r2SCAN predicts that CoC [Fm-3m] has a density of states within about 0.4 eV of the Fermi level of 0.772 states/eV per atom.
PBEsol predicts that Be at the Si position in cobalt silicide (Co3Si) [P6_3/mmc] (1 in 6) has a density of states within about 0.4 eV of the Fermi level of 1.329 states/eV per atom, a spin polarisation near the Fermi level of -43.46 %, a net spin moment of the cell of 17.87 μB and a largest spin moment on one atom of 1.143 μB.
HSE06+D3(BJ) predicts that Br substituting for Se (next to 3 Ta) in ZrTaSe4 [P-3m1] (1 in 16) has a density of states within about 0.4 eV of the Fermi level of 0.263 states/eV per atom.
PBEsol predicts that Sc at the Ti position in rocksalt TiN [Fm-3m] (3.7% Sc) has a density of states within about 0.4 eV of the Fermi level of 0.390 states/eV per atom.
SG4 predicts that neutral antisite Pt on the Au sublattice in Pt-Au compound PtAu [P4/nmm] (36-atom cell) has a density of states within about 0.4 eV of the Fermi level of 0.942 states/eV per atom.
HSE06 predicts that Hf4CuP [P4/mcc] has a density of states within about 0.4 eV of the Fermi level of 0.646 states/eV per atom.
r2SCAN gives Si substituting for As in Zr4SnC2As [P-6m2] (1 in 4) a density of states within about 0.4 eV of the Fermi level of 0.375 states/eV per atom.
r2SCAN predicts that Si substituting for Ti in gamma-TiAl [P4/mmm] (1 in 16) has a density of states within about 0.4 eV of the Fermi level of 0.725 states/eV per atom.
HSE06 predicts that WAl2 [Fmmm] has a density of states within about 0.4 eV of the Fermi level of 0.567 states/eV per atom.
PBEsol gives Ga at the In position in niobium vanadium indium carbide (NbVInC) [P-3m1] (25% Ga) a density of states within about 0.4 eV of the Fermi level of 0.559 states/eV per atom.
PBEsol predicts that the neutral Rh vacancy (site 1 of 4) in Nb-Rh-Zn compound Nb2Rh9Zn [P4/mmm] (48-atom cell) has a density of states within about 0.4 eV of the Fermi level of 0.884 states/eV per atom.
r2SCAN gives the neutral Sr vacancy (site 2 of 2) in strontium titanium aluminum oxide (Sr3TiAl2O9) [P-3m1] (45-atom cell) a density of states within about 0.4 eV of the Fermi level of 0.664 states/eV per atom.
HISS predicts that TaSn2SSe5 [P3m1] has a density of states within about 0.4 eV of the Fermi level of 0.193 states/eV per atom.
HSE12s gives the neutral N interstitial in niobium titanium carbide (Nb2Ti3C5) [R-3m] (40-atom cell) a density of states within about 0.4 eV of the Fermi level of 0.220 states/eV per atom.
r2SCAN+D3(BJ)-ATM+SOC predicts that Pt at the Cu position in strontium copper silicide (SrCu2Si2) [I4/mmm] (1 in 10) has a density of states within about 0.4 eV of the Fermi level of 0.334 states/eV per atom.
PBEsol predicts that Zr at the Nb position in Sr-Nb-Ir-Al compound SrNbIr2Al [I-4m2] (1 in 5) has a density of states within about 0.4 eV of the Fermi level of 0.750 states/eV per atom.
PBEsol gives Sb at the Ta position in tantalum molybdenum nitride (TaMoN) [P4/nmm] (1 in 8) a density of states within about 0.4 eV of the Fermi level of 0.300 states/eV per atom.
HSE06 gives the Ni-Rh-Ag-Cu compound NiRh3Ag2Cu6 [I4mm] a density of states within about 0.4 eV of the Fermi level of 0.398 states/eV per atom, a spin polarisation near the Fermi level of -38.04 % and a largest spin moment on one atom of 1.129 μB.
r2SCAN+rVV10 predicts that titanium tungsten molybdenum silicide (TiWMo2Si8) [P4/mmm] has a density of states within about 0.4 eV of the Fermi level of 0.206 states/eV per atom.
LDA predicts that O at the N position (site 2 of 2) in magnesium scandium nitride (MgSc3N) [P1] (1 in 6) has a density of states within about 0.4 eV of the Fermi level of 0.980 states/eV per atom.
LDA predicts that Cu at the Ni position in Sc-Ni-Al compound ScNi2Al3 [P6_3/mmc] (1 in 16) has a density of states within about 0.4 eV of the Fermi level of 0.444 states/eV per atom.
HISS gives Ga at the Pt position in tetragonal Pt2Si (12.5% Ga) a density of states within about 0.4 eV of the Fermi level of 0.260 states/eV per atom.
HSE12s gives BaPdSi3 [I4mm] a density of states within about 0.4 eV of the Fermi level of 0.294 states/eV per atom.
LDA predicts that Zr at the Hf position in HfTiAsP [P-6m2] (1 in 8) has a density of states within about 0.4 eV of the Fermi level of 0.355 states/eV per atom.
PBEsol predicts that the neutral Sr vacancy (4-fold site) in Sr-Au-Ga compound Sr5Au2Ga [Fmmm] (32-atom cell) (remark: doubtful: it relaxed to a cell whose proportions differ from the given one's by over 8%) has a density of states within about 0.4 eV of the Fermi level of 0.744 states/eV per atom.
PBEsol gives the Zr-Ti-Co-Ag compound Zr3Ti5Co2Ag6 [I4mm] (remark: doubtful: it relaxed to a cell whose proportions differ from the given one's by over 8%) a density of states within about 0.4 eV of the Fermi level of 1.143 states/eV per atom, a spin polarisation near the Fermi level of 2.10 %, a largest spin moment on one atom of 0.460 μB and an energy of mixing from Ti4CoAg3 and Zr4CoAg3 in the P4/mmm structure of -2.087 meV/atom.
PBEsol predicts that platinum copper antimonide (Pt6Cu5Sb) [Immm] has a density of states within about 0.4 eV of the Fermi level of 0.457 states/eV per atom, a shear modulus (Hill average) of 67.63 GPa, a Young's modulus (Hill average) of 183.6 GPa, a Poisson's ratio (Hill average) of 0.358, a longitudinal speed of sound in a polycrystal of 4.369 km/s and a transverse speed of sound in a polycrystal of 2.057 km/s.
MS0 predicts that SrMgPdZn [R3m] has a density of states within about 0.4 eV of the Fermi level of 0.477 states/eV per atom.
MS-PBEl predicts that a neutral Pd vacancy in HfPd3 [Pm-3m] (32-atom cell) (remark: doubtful) has a density of states within about 0.4 eV of the Fermi level of 0.370 states/eV per atom.
r2SCAN gives Sc substituting for Ti in Mg2TiGa [P4/mmm] (1 in 8) a density of states within about 0.4 eV of the Fermi level of 0.515 states/eV per atom.
r2SCAN predicts that In at the Mg position in Mg-Sc-Au-Al compound MgSc2Au4Al [R-3m] (1 in 4) has a density of states within about 0.4 eV of the Fermi level of 0.426 states/eV per atom.
HISS predicts that Al at the Sn position in Hg-Sn-Bi compound HgSnBi2 [Fm-3m] (1 in 8) has a density of states within about 0.4 eV of the Fermi level of 0.527 states/eV per atom.